MnNi₃Ga (Cmmm)
functional: r²SCAN
bulk elastic modulus: 175 GPa

chalcopyrite ZnSnP2 (I-42d), temperature: 300, mass of: Zn, mass: 183.7
functional: Boltzmann equation in r2SCAN, with Zn's mass set to 183.7
κ_l,avg (300 K, BTE, r2SCAN, mass of one element modified): 17.23 W/mK
maximum directional κ_L at room temperature from the r2SCAN phonon Boltzmann transport equation with one element's mass modified: 18.48 W/mK
smallest principal component of the lattice thermal conductivity tensor at room temperature from the Boltzmann transport equation with r²SCAN and a modified mass for one element: 16.60 W/mK
ratio of κ_ph along the most conductive direction to that along the least conductive at room temperature with one element assigned a different mass (Boltzmann transport, r²SCAN meta-GGA): 1.11
direction-averaged κ_L at room temperature without isotope scattering (r2SCAN phonon BTE, modified atomic mass for one element): 18.92 W/mK
mean phonon Γ/ω at room temperature (r2SCAN BTE, atomic mass of one species altered): 0.36 %

Ba₂Pt₃ (Cmce)
functional: r²SCAN
ΔE_f: -0.9 eV/atom

Sc₃Zr₂N₄ (C2/m)
functional: r²SCAN
ΔE_f: -1.9 eV/atom

Y₂MnFeO₆ (P2₁/c)
functional: r2SCAN+U
maximum local moment m_max: 3.89 μB
magnetisation μ_0M: 0.00 T
FM stabilisation energy against the most favourable competing order: -80 meV per magnetic atom

Pt₆Si₅ (P2₁/m)
functional: r²SCAN
theoretical density: 12.94 g/cc
energy above the convex hull of competing phases: -2 meV per atom
energy of cohesion: 5.93 eV/atom
Fermi-level density of states: 0.12 per eV per atom
lab value: density = 13.373 g/cm³ (X-ray)

RbBa₂Ta₃O₁₀ (P4/mmm)
functional: r2SCANh
high-frequency relative permittivity: 3.81
lowest zone-centre optical mode frequency: 35 cm^-1
wavenumber of the highest vibrational mode at the Brillouin zone center with TO–LO splitting: 967 cm^-1

BaAg₂GeS₄ (P3₁21)
functional: r²SCAN
theoretical density: 4.68 g/cc
energy above the convex hull of competing phases: -29 meV per atom
energy of cohesion: 3.85 eV/atom
lab value: BaAg2GeS4 (tetragonal, I-42m): density = 4.898 g/cm³ (calculated from X-ray cell)

La9Co2In3 (P-3m1)
functional: r²SCAN
ΔE_f: -0.3 eV/atom

(010) Ho₃S₄ surface (Cmmm)
functional: r²SCAN
work function Φ: 3.5 eV

TiMo(PO₄)₃ (Cc), gap: HSE06, wavelength: 1266, pitch: 570, height: 632
functional: Meep, on r2SCAN with the gap of HSE06
metalens zone efficiency at 1266 nm: 22.2 %

Ti₂Mn (Fd3̄m)
functional: r²SCAN
maximum local moment m_max: 2.45 μB
magnetisation μ_0M: 0.12 T
abs((N_↑ − N_↓)/(N_↑ + N_↓)) at E_F: 46 %
FM stabilisation energy against the most favourable competing order: 43 meV per magnetic atom

chalcopyrite copper aluminum disulfide (I4̄2d)
functional: r2SCAN+rVV10
phononic thermal conductivity κ_ph parallel to the crystallographic a axis at room temperature from the BTE at the r2SCAN level: 7.72 W/mK
phonon thermal conductivity along b at room temperature from r²SCAN Boltzmann transport calculations: 7.72 W/mK
lattice contribution to the c-axis thermal conductivity at room temperature from Boltzmann transport theory at the r2SCAN level: 7.25 W/mK
thermal-conductivity-weighted median phonon mean free path at room temperature from r2SCAN BTE calculations: 309.6 nm
directionally averaged lattice thermal conductivity κ_l at room temperature for a monoisotopic composition (Peierls–Boltzmann equation, r2SCAN): 7.59 W/mK
relative weight of four-phonon processes in the scattering of heat-conducting phonons at room temperature (r2SCAN Boltzmann transport): 14.5 %

nickel metasilicate (NiSiO₃) (C2/c)
functional: r2SCAN+U
maximum local moment m_max: 1.73 μB
magnetisation μ_0M: 0.00 T
FM stabilisation energy against the most favourable competing order: -1 meV per magnetic atom

zinc-blende AlAs (F-43m)
functional: HSE06, on the structure from r2SCAN+rVV10, of the electrons alone, at long wavelengths
birefringence at the HSE06 level: 0.000
HSE06 refractive index: 2.852
lab value: refractive index = 3.2 (300 K)

La₇Se₈ (Fm3̄m)
functional: r²SCAN
lowest principal value of ρ_e-ph at room temperature from the r2SCAN functional: 41.19 micro-ohm cm